DFT results

[r2SCAN+rVV10] amorphous SiO2 with 4.1 OH/nm², (cyclopentadienyl)tris(dimethylamido)hafnium adsorbed, supercell area of 1.45 nm² (remark: not checked against measurements; one patch of a glass that a learned potential made; the slab has a lower form): E_ads of the molecule (negative = bound) = -1.30 eV
[HSE06-D3(BJ)//r2SCAN+rVV10] amorphous TiO2 with 4.1 OH/nm², bis(ethylcyclopentadienyl)ruthenium adsorbed on a full inhibitor layer of acetylacetone (enol) (bound by Hacac + OH* → C5H7O2* + H2O; 2.0 per nm²), supercell area of 1.46 nm² (remark: not checked against measurements; includes a rearrangement of the surface; one patch of a glass that a learned potential made): E_ads of the molecule (negative = bound) = -1.28 eV
[RPBE//r2SCAN+rVV10] W(110), with half a layer of O in threefold hollows (2×1), tetrakis(ethylmethylamido)hafnium adsorbed, 1.13 nm² cell (remark: not checked against measurements; crowded by its periodic images): E_ads of the molecule (negative = bound) = 1.52 eV
[rev-vdW-DF2//r2SCAN+rVV10] hydroxylated monoclinic ZrO2(-111) facet bearing 4.5 bridging OH groups per square nanometer, (cyclopentadienyl)trimethoxohafnium adsorbed, supercell area of 1.33 nm² (remark: not checked against measurements; includes a rearrangement of the surface): E_ads of the molecule (negative = bound) = -2.98 eV